DFT results

Q: What does r2SCAN+rVV10 give for a freestanding anatase (I41/amd) TiO₂ (101) slab with 6 cation layers (2×1, no adsorbates, 2 Al_Ti + 1 V_O / 39 Å², dopants in the outermost cation layer) (remark: this method missed its lab check)?
A: The segregation energy relative to the film center (negative = favorable) is -0.149 eV per Al.